Q: What does DFT-r2SCAN give for AgCuGeS₃ [P1, no. 1]?
A: The energy of mixing from Cu2GeS3 and Ag2GeS3 in the Imm2 structure is 0.177 meV/atom.